Simulation summary

Formula  Case  Theory  Vertical offset of Ir above the highest atoms of the clean substrate [angstrom]  Displacement Δr of Ir from its nominal lattice site [angstrom]  Nearest-neighbor Ir–Al distance [angstrom]  Nearest-neighbor Ir–Ti distance [angstrom]  Atoms-in-molecules (AIM) charge of iridium [e]  Greatest distance moved by a host atom [angstrom]
Ir in place of one Al atom in the top plane of the Al-terminated γ-TiAl(110) surface  indices of the four-atom cell  rev-vdW-DF2  -0.28  0.28  2.49  2.63  -2.15  0.10